At the r2SCAN level, tetragonal Hf<sub>3</sub>Sb in I-4, No. 82 shows a V<sub>zz</sub>(Sb) of 6.33 ×10²¹ V/m², a η<sub>Q</sub>(Sb) of 0.14, a Sb NQCC (absolute value) of 83.2 MHz and a highest zero-field quadrupole resonance frequency of the Sb nuclei of 24.8 MHz.

According to r2SCAN, triclinic BaGa<sub>2</sub>P<sub>4</sub>O<sub>14</sub> in P-1, No. 2 has a V<sub>zz</sub>(Ba) of 14.3 ×10²¹ V/m², a η<sub>Q</sub>(Ba) of 0.65, a Ba NQCC (absolute value) of 81.5 MHz, a highest zero-field quadrupole resonance frequency of the Ba nuclei of 43.5 MHz, a V<sub>zz</sub>(Ga) of -1.36 ×10²¹ V/m² and a η<sub>Q</sub>(Ga) of 0.69.

At the r2SCAN level, orthorhombic YRaLiO<sub>3</sub> in Cmcm, No. 63 shows a V<sub>zz</sub>(Li) of -0.112 ×10²¹ V/m², a η<sub>Q</sub>(Li) of 0.25, a Li NQCC (absolute value) of 0.108 MHz, a highest zero-field quadrupole resonance frequency of the Li nuclei of 0.055 MHz, a V<sub>zz</sub>(Ra) of 24.7 ×10²¹ V/m² and a η<sub>Q</sub>(Ra) of 0.35.

At the r2SCAN level, HfZr5Zn6 in Cmmm shows a V<sub>zz</sub>(Hf) of -1.37 ×10²¹ V/m², a η<sub>Q</sub>(Hf) of 0.19, a Hf NQCC (absolute value) of 112 MHz and a highest zero-field quadrupole resonance frequency of the Hf nuclei of 23.8 MHz.

According to r2SCAN, MgPd4Au in Cmmm has a V<sub>zz</sub>(Mg) of -0.25 ×10²¹ V/m², a η<sub>Q</sub>(Mg) of 0.52, a Mg NQCC (absolute value) of 1.20 MHz and a highest zero-field quadrupole resonance frequency of the Mg nuclei of 0.343 MHz.

At the r2SCAN level, orthorhombic ordered Ba<sub>0.5</sub>Ca<sub>0.5</sub>Ga in Cmcm, No. 63 shows a V<sub>zz</sub>(Ba) of -4.13 ×10²¹ V/m², a η<sub>Q</sub>(Ba) of 0.52, a Ba NQCC (absolute value) of 23.6 MHz, a highest zero-field quadrupole resonance frequency of the Ba nuclei of 12.3 MHz, a V<sub>zz</sub>(Ca) of 0.78 ×10²¹ V/m² and a η<sub>Q</sub>(Ca) of 0.30.

At the r2SCAN level, Ru2MoAl in P4/mmm shows a V<sub>zz</sub>(Ru) of 2.73 ×10²¹ V/m², a η<sub>Q</sub>(Ru) of 0.00, a Ru NQCC (absolute value) of 30.4 MHz, a highest zero-field quadrupole resonance frequency of the Ru nuclei of 9.11 MHz, a V<sub>zz</sub>(Mo) of 4.74 ×10²¹ V/m² and a η<sub>Q</sub>(Mo) of 0.00.

According to r2SCAN, rhombohedral In<sub>6</sub>NiMgBa<sub>2</sub> in R-3m, No. 166 has a V<sub>zz</sub>(Ba) of -1.95 ×10²¹ V/m², a η<sub>Q</sub>(Ba) of 0.00, a Ba NQCC (absolute value) of 11.1 MHz, a highest zero-field quadrupole resonance frequency of the Ba nuclei of 5.57 MHz, a V<sub>zz</sub>(Mg) of -0.04 ×10²¹ V/m² and a V<sub>zz</sub>(Ni) of -1.11 ×10²¹ V/m².

According to r2SCAN+U, rhombohedral CrTa<sub>3</sub>P<sub>6</sub>O<sub>24</sub> in R3, No. 146 has a V<sub>zz</sub>(Cr) of 0.00 ×10²¹ V/m².

At the r2SCAN level, Sc8NiSn2 in C2/m shows a V<sub>zz</sub>(Ni) of -7.23 ×10²¹ V/m², a η<sub>Q</sub>(Ni) of 0.42, a Ni NQCC (absolute value) of 28.3 MHz, a highest zero-field quadrupole resonance frequency of the Ni nuclei of 14.6 MHz, a V<sub>zz</sub>(Sn) of 5.80 ×10²¹ V/m² and a η<sub>Q</sub>(Sn) of 0.01.

At the r2SCAN level, Na3Cd3RuO8 in R-3m shows a V<sub>zz</sub>(Ru) of 6.73 ×10²¹ V/m², a η<sub>Q</sub>(Ru) of 0.00, a Ru NQCC (absolute value) of 74.9 MHz and a highest zero-field quadrupole resonance frequency of the Ru nuclei of 22.5 MHz.

According to r2SCAN+rVV10, monoclinic Sn<sub>2</sub>PbCaS<sub>4</sub> in P2/m, No. 10 has a V<sub>zz</sub>(Ca) of 0.28 ×10²¹ V/m², a η<sub>Q</sub>(Ca) of 0.23, a Ca NQCC (absolute value) of 0.275 MHz, a highest zero-field quadrupole resonance frequency of the Ca nuclei of 0.059 MHz, a V<sub>zz</sub>(Pb) of -0.76 ×10²¹ V/m² and a η<sub>Q</sub>(Pb) of 0.85.

At the r2SCAN level, monoclinic Ga<sub>11</sub>CuCo<sub>4</sub> in P2/m, No. 10 shows a V<sub>zz</sub>(Cu) of -8.43 ×10²¹ V/m², a η<sub>Q</sub>(Cu) of 0.07, a Cu NQCC (absolute value) of 44.9 MHz and a highest zero-field quadrupole resonance frequency of the Cu nuclei of 22.4 MHz.

According to r2SCAN, orthorhombic ZnMg<sub>4</sub>Ba in Pmma, No. 51 has a V<sub>zz</sub>(Ba) of 5.35 ×10²¹ V/m², a η<sub>Q</sub>(Ba) of 0.08, a Ba NQCC (absolute value) of 30.5 MHz, a highest zero-field quadrupole resonance frequency of the Ba nuclei of 15.3 MHz, a V<sub>zz</sub>(Zn) of -2.08 ×10²¹ V/m² and a η<sub>Q</sub>(Zn) of 0.90.

According to r2SCAN, PbBiO2Cl in Cmcm has a V<sub>zz</sub>(O) of 3.18 ×10²¹ V/m², a η<sub>Q</sub>(O) of 0.96, an O NQCC (absolute value) of 1.97 MHz, a highest zero-field quadrupole resonance frequency of the O nuclei of 0.525 MHz, a V<sub>zz</sub>(Cl) of 0.50 ×10²¹ V/m² and a η<sub>Q</sub>(Cl) of 0.15.

According to r2SCAN+rVV10, monoclinic ThTe<sub>3</sub> in P2<sub>1</sub>/m, No. 11 has a V<sub>zz</sub>(Th) of 5.45 ×10²¹ V/m², a η<sub>Q</sub>(Th) of 0.98, a Th NQCC (absolute value) of 410 MHz and a highest zero-field quadrupole resonance frequency of the Th nuclei of 109 MHz.